DFT results

PBE+D3(BJ) predicts that a free-standing 2D crystal of VS<sub>2</sub> (space group P-3m1) (thickness of 2 layers) has a workfunction of 5.51 eV.

DFT-PBEsol gives the (110) surface of beta-SrSi2 (space group I41/amd) (10.9 Å film) a workfunction of 3.41 eV.